ωB97M-V//ωB97X-D3(BJ) gives the gas-phase dissociation SbCl3(py)⁺ → SbCl2(py) + Cl⁺ (py: pyridine) (remark: not checked against measurements) a ΔE of dissociation at 0 K of 7.80 eV.
ωB97M-V//ωB97X-D3(BJ) gives the gas-phase dissociation SbH2(OSiMe3)⁻ → SbH2 + OSiMe3⁻ (remark: not checked against measurements) a ΔE of dissociation at 0 K of 0.79 eV.